Calculated properties

With PBEsol on r2SCAN geometries, we obtain for interstitial O (1.3 Å outside the electrode's outer plane; nearest its centre are O at 0.0 Å, W at 2.1 Å and W at 2.1 Å) in a stack of W(110)/monoclinic HfO2(010)/W(110) with an excess of 5.6 O atoms nm⁻² (remark: atoms' shifts narrowly missed their lab check; one small model of the interface) an initial-state W 4f binding-energy shift caused by the defect (mean over 2 atoms 2.1 Å from the defect's centre) of 0.28 eV, an initial-state W 4f binding-energy shift caused by the defect (one atom 2.2 Å from the defect's centre) of 0.35 eV, an initial-state Hf 4f binding-energy shift caused by the defect (one atom 2.3 Å from the defect's centre) of 0.47 eV, an initial-state O 1s binding-energy shift caused by the defect (one atom 2.4 Å from the defect's centre) of -0.22 eV, an initial-state O 1s binding-energy shift caused by the defect (one atom 2.5 Å from the defect's centre) of -0.01 eV and an initial-state O 1s binding-energy shift caused by the defect (one atom 2.6 Å from the defect's centre) of 0.32 eV. Calculations on La on Si's site (3.0 Å into the amorphous SiO2 from the electrode's outer plane; nearest its centre are La at 0.0 Å, O at 2.2 Å and O at 2.4 Å) in a stack of W(110)/a-SiO2/W(110) stack with 1.8 extra O atoms per nm² with PBEsol on r2SCAN geometries (remark: atoms' shifts narrowly missed their lab check; one small model of the interface; the stack has a lower, rebuilt form; includes a wider rearrangement of the stack; atoms move off their sites) yield an initial-state W 4f binding-energy shift caused by the defect (one atom 3.5 Å from the defect's centre) of -0.47 eV, an initial-state W 4f binding-energy shift caused by the defect (one atom 3.6 Å from the defect's centre) of 0.34 eV, an initial-state O 1s binding-energy shift caused by the defect (one atom 3.6 Å from the defect's centre) of 0.23 eV and an initial-state Si 2p binding-energy shift caused by the defect (one atom 3.7 Å from the defect's centre) of 0.40 eV.